Calculated properties

Formula	Symmetry	System	Theory	Theoretical E_gap [eV]
TiMn2	#227	spins parallel	LDA	0.00
SnZnSe2	P3m1	at 6 GPa	HSE06+D3(BJ)	0.28